DFT results

Compound; Theory; Barrier height for holes going from SnS to Ga2O3 [eV]; Barrier height for electrons going from Ga2O3 to SnS [eV]
orthorhombic SnS(100)/rhombohedral Ga2O3(10-11) heterojunction; r2SCAN+rVV10 with HSE06 band edges; 3.24; -0.170